Simulation summary

a Si vacancy with added 4 H near the interface of SiO2 on Si0.75Ge0.25(110) strained to Si (2.9 Å into the Si0.75Ge0.25 from interface 1) was studied in HISS (remark: one site in one model; not checked against measurements), where its binding energy (positive if bound) relative to 4 free H atoms (Fermi level at the CBM of Si0.75Ge0.25) equals 10.90 eV.